{"formula": "elementary step MoO2F2* → MoOF2* + O* on CO-covered Mo(110) with 10.7 preadsorbed CO per nm²", "case": "simulation cell of 1.12 nm² in the surface plane", "xc": "rev-vdW-DF2", "remark": "this method missed its lab check on clean surfaces' barriers; the layer rearranges into a higher form than its reference, and a lower one may exist", "activation barrier relative to the adsorbed reactant [eV]": 1.13}
{"formula": "(0001)-oriented β-Si3N4 with 6.0 NH2 and 6.0 NH surface species per nm²", "case": "band of the twist of BH2 bonded to B and N (one mode per cell) at the reacting site after the step N-H* + B2H6 → N-B2H5* + H2, lateral cell size 1.5 nm²", "xc": "rev-vdW-DF2", "remark": "such values missed their lab check in r2SCAN+rVV10; the product may have lower forms", "ω_harm [1/cm]": 895}
{"formula": "gas-phase proton-transfer reaction Si(CH3)(NH2)3 + NH3 → Si(NH2)4 + CH4", "xc": "ωB97X-D3(BJ)", "change in entropy from reactants to products at 298 K and 1 bar [J/(mol K)]": -31.1, "reaction zero-point energy change ΔE_ZPE [kJ mol⁻¹]": 2.5}
{"formula": "HfZrO4", "sg": "Pc", "case": "Mg on Hf's site next to a vacancy of O, on the O site with 2 Hf + 1 Zr neighbours at a mean 2.11 Å, net spin 1 μB at charge +1 and 0 μB at charge 0", "xc": "HISS", "remark": "one charge is never the lowest (negative U); such values missed their lab check", "reorganisation energy λ for q = +1, starting at the q = 0 equilibrium geometry [eV]": 1.48, "Huang–Rhys factor on the q = +1 potential energy surface, starting from the q = 0 structure": 38, "ħΩ (charge +1, +1/0 configuration coordinate) [meV]": 35, "reorganisation energy λ for q = 0, starting at the q = +1 equilibrium geometry [eV]": 1.56, "Huang–Rhys factor on the q = 0 potential energy surface, starting from the q = +1 structure": 36, "ħΩ (charge 0, +1/0 configuration coordinate) [meV]": 39}
{"formula": "gaseous TeMe(NEt2)", "case": "name: (diethylamido)(methyl)tellurium", "xc": "PBE0-D3(BJ)//ωB97X-D3(BJ)", "remark": "not checked against measurements", "ionization energy without geometry relaxation [eV]": 7.61, "adiabatic electron affinity (anion is a weakly bound complex of fragments) [eV]": 0.49}
{"formula": "V2N", "sg": "P-31m, No. 162", "case": "substitutional Fe on the vanadium site", "xc": "optB86b-vdW on r²SCAN geometries", "remark": "not checked against measurements", "solution energy of Fe relative to bulk Fe and bulk V [eV]": 1.68}
{"formula": "an O vacancy near the interface of SiO2 on Si(001) (model 3)", "case": "5.7 Å into the amorphous SiO2 from interface 1, total charge 0, reaction: Si-Si + a free H atom → Si• + H-Si, or a bridge of H", "xc": "r2SCAN", "remark": "one path at one site in one model; the start is hardly a minimum; not checked against measurements", "forward barrier height [eV]": 0.00, "reaction energy ΔEr (EFS − EIS) [eV]": -1.76}
{"formula": "zircon (ZrSiO4)", "case": "missing Si atom, charge 0, spin 1, about C1 symmetry, nucleus: O with 2 Zr at 1.97 Å, 2.44 Å from the atom with the most spin", "xc": "PBEsol on HSE06 geometries", "remark": "a lower, rearranged state exists; the state is in doubt", "¹⁷O isotropic hyperfine coupling constant [MHz]": -5.98, "¹⁷O anisotropic HFCC A_aniso (A∥ = A_iso + 2A_aniso) [MHz]": -4.67, "eQV_zz/h at the ¹⁷O nucleus [MHz]": -0.73, "Voronoi atomic spin population ρ [electrons]": 0.065}
{"formula": "amorphous InGaZnO_x (In/Ga/Zn molar ratio 2/1/3)", "case": "Zn atom (bonded to 4 O at 1.89 to 2.16 Å), undefected host, quenched structure no. 6", "xc": "LAK on r²SCAN geometries", "remark": "such values missed their lab check; a learned potential made the glass", "⁶⁷Zn C_Q [MHz]": 28.3}
{"formula": "the gas-phase oxidative addition Ru(acac)2(CO) + HI → RuH(acac)2I(CO)", "case": "acac: acetylacetonate", "xc": "ωB97X-D3(BJ)", "ΔSTS (298 K, 1 bar, singlet, step 1 of 2, vs. separated reactants) [J/(mol K)]": -136.6, "ΔE_ZPE (separated reactants → transition state of singlet step 1 of 2) [kJ mol⁻¹]": 1.9}
{"formula": "rutile GeO2", "sg": "P42/mnm", "case": "Hg on Ge's site, net spin 1 μB at charge +1 and 2 μB at charge 0", "xc": "HISS", "remark": "such values missed their lab check", "Eem^vert (e⁻ capture, initial q = +1) [eV]": 3.01, "vertical photoionization energy for hole emission from charge state +1 [eV]": 2.03}
{"formula": "C", "sg": "Fd-3m", "case": "Se on C's site, charge +1, 1 unpaired electron, no free-carrier scattering, 1e20 defects/cm³", "xc": "PBEsol (partly with r²SCAN force constants) + T-matrix and Boltzmann transport", "remark": "the same calculation in r2SCAN missed its lab check on dopants that give free carriers; leaves out scattering by the defect's spin or reorientation; from a small supercell, whose images affect the defect strongly", "phonon thermal conductivity at room temperature with mean free paths limited to 20 nm by boundary scattering [W/(m·K)]": 59.5, "phonon thermal conductivity at room temperature with mean free paths limited to 100 nm by boundary scattering [W/(m·K)]": 139, "phonon thermal conductivity at room temperature with mean free paths limited to 1000 nm by boundary scattering [W/(m·K)]": 214}
{"formula": "amorphous InGaZnO_x (In/Ga/Zn molar ratio 4/1/1)", "case": "Ga atom (bonded to 5 O; 2.38 Å from the defect) at an O vacancy holding two H (charge +2; as one H on metal and a hydroxyl; the missing O was bonded to 3 In; nearest metals In at 2.1 Å, In at 2.1 Å, In at 2.2 Å, In at 3.0 Å and In at 3.5 Å)", "xc": "r2SCAN", "remark": "not checked against measurements; a learned potential made the glass; the structure isn't a minimum in HSE06; without the cell's charged background, about 0.2 eV higher per unit of positive charge; with the core hole its sign may differ", "Ga 1s BE shift (initial state only) vs. mean Ga BE of the defect-free film [eV]": 0.60, "Ga 1s binding energy shift in the initial-state approximation, relative to the same atom without the defect [eV]": 0.38}
{"formula": "hydroxylated α-cristobalite SiO2(101) (single silanols, 4.9 OH/nm²)", "case": "band of the bend of OH bonded to Si (mixed with the bend of CH bonded to two C and Hf; one mode per cell) at the reacting site after the step O-Hf(C5H5)2Cl* + H2O → O-Hf(C5H5)2(OH)* + HCl (earlier: HfCp2Cl2 binds at O-H and loses Cl as HCl), lateral cell size 1.6 nm²", "xc": "rev-vdW-DF2", "remark": "such values missed their lab check in r2SCAN+rVV10; the product may have lower forms", "ω_harm [1/cm]": 1088}
{"formula": "In–N bond cleavage in InF2(H2O)-NHIn(OH)2(H2O) (a cluster model of InN) by HF in aqueous solution", "case": "3 additional explicit water molecules, 1 M etchant, pathway in which the metal first binds the incoming group", "xc": "ωB97M-V/SMD//B3LYP-D4", "remark": "this method missed its lab check; the metal has fewer neighbors than in many solids, so may react far more easily than its film; the metal may hold too few waters; ωB97M-V's barriers on metals are below measured ones; forms with a further bridge, which can be much lower, were left out", "activation free energy at 25 °C (largest rise from the reactants or any earlier minimum) [kJ mol⁻¹]": 76.9, "log10 of the Eyring rate constant per bond (s⁻¹) at 25 °C and 1 M etchant": -0.7}
{"formula": "amorphous In-Ga-Zn oxide (In:Ga:Zn = 2:3:1)", "case": "Ga atom (neighbours O at 1.84, 1.87, 1.88 and 1.88 Å; nearest metal Ga at 3.23 Å; 4.31 Å from the defect) at an O vacancy with one H 4.0 Å away (charge 0; as H on metal; the missing O was bonded to 2 In and 2 Ga; the metals nearest to the vacant site are In at 1.7 Å, Zn at 1.8 Å, Ga at 2.2 Å, Ga at 3.2 Å and Ga at 3.6 Å)", "xc": "HSE06 on r²SCAN geometries", "remark": "a learned potential made the glass; it may ionize in a larger cell; this form is never the stable one in HSE06", "Ns↑ − Ns↓ in the atom's PAW sphere [electrons]": 0.005, "p component of the local spin magnetization in the PAW sphere [electrons]": 0.004, "d-projected spin population within the atomic PAW sphere [electrons]": 0.001}
{"formula": "single H atom on NiSi(111) (Ni/Si termination) with 7.8 preadsorbed Ni per nm²", "case": "simulation cell of 1.16 nm² in the surface plane", "xc": "optB88-vdW//rev-vdW-DF2", "remark": "the same calculation in rev-vdW-DF2 missed its lab check on clean surfaces", "H2(g)-referenced formation energy [eV]": -0.61, "ΔΔE_ads vs. clean surface (positive = weaker binding) [eV]": 0.01}
{"formula": "the reaction Ir(cod)(Cp)* → Ir(Cp)* + cod* on Ir(100)", "case": "cod: 1,5-cyclooctadiene", "xc": "r²SCAN+rVV10//rev-vdW-DF2", "remark": "the same calculation in rev-vdW-DF2 missed its lab check; only an estimate, as no saddle converged", "activation barrier relative to the adsorbed reactant [eV]": 3.23, "ETS − E(gas-phase reactant) [eV]": 1.02}
{"formula": "an extra Zn atom in amorphous ZrSiO4", "case": "charge +2, mean over cells", "xc": "r²SCAN+rVV10 on r²SCAN geometries", "remark": "not checked against measurements; a learned potential made the glass", "Em for migration 10 Å away from the lowest-energy site [eV]": 1.70}
{"formula": "monoclinic ZrO2", "sg": "P21/c, No. 14", "case": "substitutional Be on the Zr site, charge 0, atom: O with 1 O at 1.48 Å and 1 Zr at 2.15 Å, 1.9 Å from the defect", "xc": "r2SCAN", "remark": "metastable, as the same atoms form a lower defect", "ground-state Bader charge of O [e]": -0.68, "defect-induced change in the Bader charge on oxygen [e]": 0.62}
{"formula": "Ni at the Σ11 (332) symmetric tilt boundary about [1-10] in fcc Cu", "case": "occupying Cu lattice sites, 0.83 solutes per nm²", "xc": "LAK + Landauer transport", "remark": "the same calculation in r2SCAN missed its lab check on pure metals' clean boundaries; the solute hardly binds there; the solute's site lies off the boundary plane; may not be converged", "solute-induced increase in specific grain boundary resistance [fΩ m²]": 0.013, "specific resistance [fΩ m²]": 0.200, "mean electron reflection probability [%]": 18.3, "G/A (Landauer) [×10¹⁵ S/m²]": 0.9160}
{"formula": "polar Pca2₁ ZrO2 with cation-site fractions of 6.25% Mg and 6.25% Mo", "case": "zero stress, one Zr28Mg2Mo2O64 special quasirandom structure (SQS)", "xc": "r2SCAN", "remark": "not checked against measurements", "a [Å]": 5.286, "b-axis lattice parameter [Å]": 5.048, "cell length c [Å]": 5.084}
{"formula": "Cu on Si's site near the interface of pseudomorphic Si0.75Ge0.25 on Si(001)", "case": "2.0 Å into the Si0.75Ge0.25 from interface 1, at a site bonded to 4 Si", "xc": "HSE06", "remark": "one site in one model", "M_tot (spin) for charge state -3 [μ_B]": 0.00, "Cu–Si bond length, the shortest bond of the Cu atom, in charge state -3 [Å]": 2.245, "IAO-based partial atomic charge on Cu at total charge -3 [e]": 0.65}
{"formula": "isolated slab of 4 cation layers cleaved from bulk brookite TiO2 parallel to (210)", "case": "4 adsorbed HF per face per 73 Å² surface unit cell, indices based on a 9.2 × 5.4 × 5.1 Å unit cell", "xc": "r²SCAN+rVV10", "remark": "not checked against measurements", "vertical distance from cation layer 1 to cation layer 2, counted from the surface and averaged over the upper and lower faces [Å]": 3.510, "vertical distance from cation layer 2 to cation layer 3, counted from the surface and averaged over the upper and lower faces [Å]": 3.516}